Computed values

Crystal & Symmetry & System & Method & Calculated bandgap energy [eV] & lab value \\
\hline
Zr8Hf7GeO32 & No. 111 & spin-paired calculation & HSE06 & 5.87 & - \\
Nb4BeLi2O8 & No. 166 & - & DD-r²SCANH with spin-orbit coupling & 2.46 & - \\
ScGeTe3 & R-3 & - & HSE06 & 1.10 & - \\
half-Heusler InLiSi & - & - & HSE06 & 0.53 & - \\
ordered Ge0.5Si0.5 & No. 186 & - & HSE06 & 1.06 & Ge0.5Si0.5 (alloy, amorphous): optical gap = 1.43 eV (film, hydrogenated a-Si,Ge:H, about 50 at.% Ge, magnetron sputtered, Tauc plot) \\
D022-Ga3Ti & - & - & r2SCAN & 0.00 & band gap = 0 eV (tetragonal, a metal, no gap) \\
BeCd4S5 & No. 82 & - & HSE06 & 2.60 & - \\
kyawthuite (bismuth antimonate) & - & - & HSE06 & 4.33 & - \\
CuAgSiTe3 & No. 9 & - & HSE06 & 0.87 & - \\
Ta3As2Se & No. 189 & - & r²SCAN+rVV10 & 0.00 & - \\
BiCdMgBaSb & No. 10 & - & HSE06 & 0.83 & - \\
HfTa2ReOsB2 & Amm2 & - & r2SCAN & 0.00 & - \\
CdGa2GeAs4 & Pmn21 & - & HSE06 & 0.97 & - \\
Al2O(TeO3)2 & P-3m1 & - & HSE06 & 5.18 & - \\
lead tungstate & No. 141 & - & HSE06 & 4.78 & PbWO4 (scheelite, I41/a): band gap = 3.9 eV \\
InAuSiTe4 & No. 5 & - & HSE06 & 1.14 & - \\